Computed values

Au1 O6 Sb3 [P2/m], in the AuBi3O6 lattice; hybrid DFT (HSE06); theoretical direct gap E_g,dir: 1.814 eV